At the ωB97M-V/SMD//B3LYP-D4 with no outer waters level, the reaction [Ti(OH)₄(H₂O)₂] + C₄H₇NO₄ ⇌ [Ti(C₄H₅NO₄)(OH)₂(H₂O)] + 3 H₂O in aqueous solution (ligand, in any protonation state: iminodiacetate) (remark: not checked against measurements, and ωB97M-V/SMD's mean absolute error on binding constants is 8.1 log units) shows a log10(K_eq) at T = 25 °C of 14.8 and a ΔG° of reaction at 25 °C of -84.6 kJ mol⁻¹.